| Crystal | Space group | Case | Theory | Result | experiment |
|---|---|---|---|---|---|
| D022 WNi₃ | - | - | r2SCAN | crystal density 12.90 g/cm^3; energy above the convex hull of competing phases 28 meV/atom; E_coh per atom 5.52 eV per atom; total density of states (TDOS) at EF 0.68 per eV per atom | - |
| Fe₅Ir₃ | Cmmm | - | r2SCAN | crystal density 13.46 g/cm^3; energy above the convex hull of competing phases 11 meV/atom; E_coh per atom 5.76 eV per atom; total density of states (TDOS) at EF 0.30 per eV per atom | - |
| Cu2HgSnTe4 | I-42m | - | r2SCAN+rVV10 | crystal density 6.68 g/cm^3; energy above the convex hull of competing phases 2 meV/atom; E_coh per atom 2.98 eV per atom | density = 6.81 g/cm³ (tetragonal, calculated from X-ray cell) |
| VSi2O6 | C2/c | - | r2SCAN+U | crystal density 3.30 g/cm^3; energy above the convex hull of competing phases 64 meV/atom | - |
| Rh₃Ge₂Si | P1 | - | r2SCAN | crystal density 9.34 g/cm^3; energy above the convex hull of competing phases 77 meV/atom; E_coh per atom 5.37 eV per atom; total density of states (TDOS) at EF 0.15 per eV per atom | - |
| vacancy-ordered double perovskite Rb₂SnBr₆ | Fm-3m | - | r2SCAN+rVV10 | crystal density 4.30 g/cm^3; energy above the convex hull of competing phases -103 meV/atom; E_coh per atom 2.96 eV per atom | - |
| ScMoGe | I4/mmm | - | r2SCAN | crystal density 6.70 g/cm^3; energy above the convex hull of competing phases 37 meV/atom; E_coh per atom 5.09 eV per atom; total density of states (TDOS) at EF 0.64 per eV per atom | - |
| Ho₃GeTe₂ | Fddd | - | r2SCAN+rVV10 | crystal density 8.39 g/cm^3; energy above the convex hull of competing phases -29 meV/atom; total density of states (TDOS) at EF 0.31 per eV per atom | - |
| Zr₁₆O | P-3m1 | non-spin-polarized | r2SCAN | crystal density 6.47 g/cm^3; E_coh per atom 5.85 eV per atom; total density of states (TDOS) at EF 0.736 per eV per atom | - |
| Lu6Se2S3 | C2/m | - | r2SCAN | crystal density 9.03 g/cm^3; energy above the convex hull of competing phases 32 meV/atom; E_coh per atom 5.36 eV per atom; total density of states (TDOS) at EF 0.38 per eV per atom | - |
| Li₃Pt₃As₂ | I2₁3 | - | r2SCAN | crystal density 6.70 g/cm^3; energy above the convex hull of competing phases 219 meV/atom; E_coh per atom 3.91 eV per atom; total density of states (TDOS) at EF 0.22 per eV per atom | - |
| SrAu2Ge2 | I4/mmm | - | r2SCAN | crystal density 9.70 g/cm^3; energy above the convex hull of competing phases -7 meV/atom; E_coh per atom 3.79 eV per atom; total density of states (TDOS) at EF 0.30 per eV per atom | density = 9.89 g/cm³ (ThCr2Si2 type, X-ray density, X-ray diffraction) |